Simulation summary

At the r2SCAN molecular dynamics level, one impact of a neutral 8 eV He atom on bare W(100) (incident along the normal, on a line that passes 1.41 Å from W at the top and 1.74 Å from W at the top, slab at 0 K, depths below the host's highest atom, negative above it) (remark: the total energy wasn't well conserved; one trajectory, not a mean) shows a net potential-energy increase ΔE_p after 0.7 fs of 0.05 eV, a net potential-energy increase ΔE_p after 4 fs of 0.19 eV, a net potential-energy increase ΔE_p after 7.3 fs of 0.55 eV, a net potential-energy increase ΔE_p after 10.8 fs of 1.45 eV, a net potential-energy increase ΔE_p after 14.6 fs of 3.85 eV and a net potential-energy increase ΔE_p after 19.7 fs of 5.46 eV.
According to r2SCAN+rVV10//rev-vdW-DF2, the surface reaction Ru(OH)(ads) + H(ads) → Ru(ads) + H2O(ads) on Ru(10-15) (remark: this method puts whole depositions too far uphill) has a Δ_rE for separately adsorbed species of 0.86 eV.
According to r2SCAN on r2SCAN+rVV10 geometries, reacted EtCOOH (split into C3H5O2 (on Si) and H (on O)) on dried amorphous SiO2 substrate with exposed, strained silicon sites and 1.4 × 10¹⁴ free OH groups per cm² (adsorbed at a surface density of 0.69 × 10¹⁴ per cm²) (remark: one small patch, and a learned potential made the glass; the surface is metastable, as it has a lower form; other products may be lower) has an adsorbate-induced vacuum level shift relative to the adsorbate-free surface of -0.55 eV.
According to B2GP-PLYP-D3(BJ)//ωB97X-D3(BJ), Cl⁻ production by DEA to gas-phase ZrH2Cl with ZrH2 as the neutral fragment (remark: not checked against measurements; a structure keeps a stray imaginary mode) has a 0 K thermochemical limit for the reaction of 1.88 eV.